Calculated properties

formula, space group, system, method, density of electronic states g(E) within roughly 0.2 eV on either side of the Fermi level [states/eV per atom]
TiPo, P63/mmc, "(10-10) surface, 12.9 Å film", rev-vdW-DF2, 1.102